Calculated properties

Q: What does r²SCAN give for a Ga dangling bond back-bonded to three N atoms near the interface of SiO2 on the polar faces of GaN (0.7 Å into the GaN from interface 1, the Ga face, (0001), of GaN against SiO2, total charge 0, reaction: among the atoms of Ga-H + HF, a step that breaks Ga-O and F-H and forms Ga-F and H-H) (remark: one path at one site in one model; the H2 is bound to the site; an end point may not be fully relaxed; the path dips below its end; not checked against measurements)?
A: The energy of the final state relative to the neutral passivated site alone and HF in the gas is -0.88 eV.